With transition-state theory on r2SCAN+rVV10, we obtain for the reaction O-H* + SiF4 → O-SiF3* + HF (first ligand exchange) on hydroxylated Al₂O₃(0001) of the α phase, with 15.3 bridging OH groups per nm² (1.37 nm² surface cell) (remark: this method missed its lab check on barriers; a lower path may exist; the products lie above the transition state) a log10 of the rate constant of crossing the barrier in s⁻¹ (from the adsorbed state, 100 °C) of 8.4, a log10 of the rate constant of crossing the barrier in s⁻¹ (from the adsorbed state, 200 °C) of 9.3, a log10 of the rate constant of crossing the barrier in s⁻¹ (from the adsorbed state, 300 °C) of 10.0 and a log10 of the rate constant of crossing the barrier in s⁻¹ (from the adsorbed state, 400 °C) of 10.4.